With r2SCAN + T-matrix and Boltzmann transport, we obtain for substitutional Li on the C site in 4H-SiC (4H structure, lithium relaxes away from the quasi-cubic carbon site to resemble an interstitial next to a vacancy, net charge +3, ignoring scattering by free carriers, mean over all directions) (remark: this method missed its lab check on dopants that give free carriers; the defect's scattering is probably a little low) a concentration of defects at which the phonon thermal conductivity at 300 K falls by 10% of 2.6e+18 cm^-3 and a concentration of defects at which the phonon thermal conductivity at 300 K falls by 50% of 4.9e+19 cm^-3. Calculations on substitutional Sb on the Zn site in ZnInGaO<sub>4</sub> (R3m, rhombohedral) (modeled as ordered, net charge +3 per defect, ignoring phonon scattering by free carriers, mean over all directions) with HSE06 (partly with r2SCAN force constants) + T-matrix and Boltzmann transport (remark: the same calculation in r2SCAN missed its lab check on dopants that give free carriers; the defect's scattering is probably a little low; the real, disordered material conducts heat much less well) yield a concentration of defects at which the phonon thermal conductivity at 300 K falls by 10% of 2.1e+19 cm^-3 and a concentration of defects at which the phonon thermal conductivity at 300 K falls by 50% of 4.3e+20 cm^-3.